Simulation summary

- cubic HfO₂(111)/PbS(100) interface: r2SCAN+rVV10 W_sep 0.524 J/m2, shortest interatomic distance across the interface 2.60 Å, interface dipole potential step ΔV 0.777 eV
- cubic TaN(100) on a Si(100) substrate: r2SCAN+rVV10 with HSE06 band edges (remark: this method failed a lab check: a barrier's change between two metals on one substrate) φBn 0.692 eV, φBp 0.424 eV